Simulation summary

| compound | space group | theory | remark | result | measured |
|---|---|---|---|---|---|
| MgScAlO4 | P2/m, No. 10 | HSE06 | - | calculated smallest direct band-gap energy E_g,dir 5.97 eV | - |
| CuMnInSe3 | Cm, No. 8 | HSE06 | - | calculated smallest direct band-gap energy E_g,dir 1.29 eV | - |
| PtS | P42/m | HSE06 | - | calculated smallest direct band-gap energy E_g,dir 1.38 eV | PtS (P42/mmc): optical gap = 0.8 eV (300 K, direct) |
| Cu2Mn3O8 | C2/m, No. 12 | HSE06 | - | calculated smallest direct band-gap energy E_g,dir 2.76 eV; crystal density 5.34 g/cm3; E_compound − E_competing phases -8 meV/atom | density = 5.23 g/cm³ (monoclinic, single crystal, directly measured density, not X-ray) |
| Er2(SeO3)3 | P-1, No. 2 | HSE06 | 4f levels left out | calculated smallest direct band-gap energy E_g,dir 5.34 eV; calculated fundamental gap including spin–orbit effects 5.27 eV | - |
| Ba2Ti3O8 | C2/m, No. 12 | HSE06 | - | calculated smallest direct band-gap energy E_g,dir 4.36 eV | - |
| Mg2In2Se5 | P-3m1, No. 164 | HSE06+D3 | - | calculated smallest direct band-gap energy E_g,dir 1.60 eV; calculated fundamental gap including spin–orbit effects 1.46 eV; crystal density 5.07 g/cm3; E_compound − E_competing phases 10 meV/atom | - |
| ordered Sn0.5Ge0.5O2 | Cmmm, No. 65 | HSE06 | - | calculated smallest direct band-gap energy E_g,dir 3.05 eV | - |
| Sr5Ti2N6 | P-1, No. 2 | HSE06 | - | calculated smallest direct band-gap energy E_g,dir 2.73 eV; calculated fundamental gap including spin–orbit effects 2.41 eV | - |
| U3Ni3Sb4 | I-43d, No. 220 | r²SCAN | - | calculated smallest direct band-gap energy E_g,dir 0.18 eV | band gap = 0.27 eV (Y3Au3Sb4 type, polycrystal, thermal gap from exp(Eg/2kT) above about 230 K, resistivity and Hall effect) |
| clinopyroxene CaFeSi2O6 | - | HSE06 | - | calculated smallest direct band-gap energy E_g,dir 3.63 eV; crystal density 3.62 g/cm3; E_compound − E_competing phases 7 meV/atom | density = 3.632 g/cm³ (hedenbergite, X-ray density) |
| Cs2Mo3O10 | C2/c, No. 15 | HSE06 | - | calculated smallest direct band-gap energy E_g,dir 5.01 eV | - |
| Ba(BF4)F | Pmn21 | HSE06 | - | calculated smallest direct band-gap energy E_g,dir 10.05 eV | - |
| BaSn2S5 | Pccn | HSE06 | - | calculated smallest direct band-gap energy E_g,dir 2.58 eV; calculated fundamental gap including spin–orbit effects 2.52 eV | BaSn2S5 (orthorhombic): band gap = 2.35 eV (single crystal, approximate value) |
| BiGaSe3 | Pm, No. 6 | HSE06+D3 | - | calculated smallest direct band-gap energy E_g,dir 1.86 eV; calculated fundamental gap including spin–orbit effects 1.48 eV; crystal density 6.33 g/cm3; E_compound − E_competing phases 44 meV/atom | - |
| SbSe2 | C2/m, No. 12 | HSE06 | - | calculated smallest direct band-gap energy E_g,dir 1.29 eV; calculated fundamental gap including spin–orbit effects 1.14 eV | - |